r²SCAN gives Si2 Te1 (space group Cmcm) a shear modulus of elasticity of 18 GPa and an E of 44 GPa.
r2SCAN+rVV10 gives Ag1 O4 Re1 (space group I4_1/a) a shear modulus of elasticity of 16 GPa and an E of 44 GPa.
r²SCAN predicts that Pd5 Te1 (space group C2/m) has a shear modulus of elasticity of 36 GPa and an E of 100 GPa.
r²SCAN gives In4 Pt3 Sr2 (space group P-62m) a shear modulus of elasticity of 24 GPa and an E of 66 GPa.